First-principles data

compound; case; theory; shortest adsorbate–surface H–Zr distance (H of the adsorbate, Zr of the surface) [angstrom]; net Bader charge on the adsorbed molecule [e]
hydroxylated m-ZrO2(-111) with 4.5 bridging OH/nm²; "H2 adsorbed on a full inhibitor layer of bis(dimethylamino)dimethylsilane (bound by SiMe2(NMe2)2 + H* → SiC4H12N* + C2H7N; 2.3 per nm²), 1.33 nm² supercell"; r2SCAN+rVV10; 2.73; -0.01